Simulation summary

## AgTl$_3$Te$_2$ (space group P2$_1$/c)
PBEsol results
calculated E$_{gap}$: 0.4 eV

## KI$_2$ (space group C2/m)
HSE06 results
calculated E$_{gap}$: 2.8 eV

## PtSbSe (space group Pmn2$_1$)
HSEsol results
calculated E$_{gap}$: 0.0 eV

## ZrRu$_2$Si$_2$ (space group I4/mmm), (100) face, 4.1 Å film
r²SCAN+SOC results
calculated E$_{gap}$: 0.0 eV

## ZrNiCuAl (space group F$\bar{4}$3m), (110) face, 8.6 Å film
HSE12s results
calculated E$_{gap}$: 0.0 eV

## PtAu (space group Cmmm), (100) face, 8.3 Å film
HSE06 results
calculated E$_{gap}$: 0.0 eV
measured: bulk Au0.5Pt0.5 (alloy): band gap = 0 eV (metallic, no gap)

## Ti$_5$Ir$_6$Zn (space group Immm)
optPBE-vdW results
calculated E$_{gap}$: 0.0 eV

## SrPbTa$_2$O$_7$ (space group C2)
PBE0 results
calculated E$_{gap}$: 4.9 eV

## Ir$_2$CoPt (space group P4mm)
vdW-DF-C09 results
calculated E$_{gap}$: 0.0 eV

## ZrNb$_2$VN$_4$ (space group Imm2), (100) face, 7.4 Å film
HSE06 results
calculated E$_{gap}$: 0.0 eV

## InAu$_2$Sb (space group Pmma)
BEEF-vdW results
calculated E$_{gap}$: 0.0 eV

## SrPtAuSn$_2$ (space group P4/nmm)
TASK results
calculated E$_{gap}$: 0.0 eV